Simulation summary

Compound	Case	Functional	Remark	q_B(reacting P, TS) [e]	q_B(reacting H, TS) [e]
otherwise H-covered diamond(111)	reaction PH3(g) → PH2* + H* (dissociative adsorption) at two neighbouring top atoms (bare C and bare C), 0.88 nm² cell	r²SCAN+rVV10	its electronic state is in doubt	1.25	-0.28